[transition-state theory on rev-vdW-DF2//r2SCAN+rVV10 (no better than guessing on published processes)] bare Ru(0001) versus methylated amorphous SiO2 (a model of SiOCH), with 2.8 Si-CH3 and 1.4 OH per nm², initial uptake of (2,4-dimethylpentadienyl)(ethylcyclopentadienyl)ruthenium after the inhibitor acetic acid (100 Pa; a layer with a one-molecule gap in each cell wherever it stays, which leaves SiOCH with none), precursor at 10 Pa (remark: this method missed its lab check on sticking probabilities; first steps on ideal surfaces, not a film's selectivity; one patch of a glass that a learned potential made; the slab may have a lower form; this approach missed its lab check on selectivity; uptake on Ru(0001) is rough; uptake on SiOCH may be too low): log10 of the relative uptake rate on Ru(0001) versus SiOCH at 250 °C = -6.2, log10 of the relative uptake rate on Ru(0001) versus SiOCH at 350 °C = -5.4